DFT results

compound	space group	case	method	remark	result
thallium bismuth sulfide (TlBiS2)	No. 160	-	PET-OMat-S (machine-learned potential)	-	lowest optical phonon at the zone centre (negative if imaginary) 34.93 cm⁻¹
NaBi2TaO6	No. 146	(10-10) biaxial strain, ε = +1.5%	DFT (PBEsol)	-	lowest optical phonon at the zone centre (negative if imaginary) 79.71 cm⁻¹; mean electronic relative permittivity 5.519; long-wavelength refractive index (mean over directions) 2.349
Cs2MoBr5	No. 123	-	DFT (PBEsol)	not the ground state	lowest optical phonon at the zone centre (negative if imaginary) -40.77 cm⁻¹
Sc2Co2Al	No. 71	-	DFT (PBEsol)	-	lowest optical phonon at the zone centre (negative if imaginary) 143.2 cm⁻¹
Ti3CuZn2	P4/mmm	-	DFT (r2SCAN)	-	lowest optical phonon at the zone centre (negative if imaginary) 106.8 cm⁻¹
orthorhombic lanthanum lutetium oxide	-	+2% (001) biaxial strain, out-of-plane dimension fixed	DFT (r2SCAN)	-	lowest optical phonon at the zone centre (negative if imaginary) 73.21 cm⁻¹; mean electronic relative permittivity 4.318; long-wavelength refractive index (mean over directions) 2.078
Mo2TiSi3	No. 38	uniaxial strain ε = -1.5% along [010]	hybrid DFT (HSE06)	-	lowest optical phonon at the zone centre (negative if imaginary) 120.5 cm⁻¹
V4MoAl	No. 123	2 GPa	hybrid DFT (HSE06)	-	lowest optical phonon at the zone centre (negative if imaginary) 88.66 cm⁻¹